Simulation summary

Crystal & Space group & Theory & Shear sound speed (polycrystalline) [km/s] & Debye temperature Θ_D from the average sound velocity [K] \\
\hline
EuNi2Ga & P6_3/mmc, no. 194 & DFT (r2SCAN) & 2.092 & 264.6 \\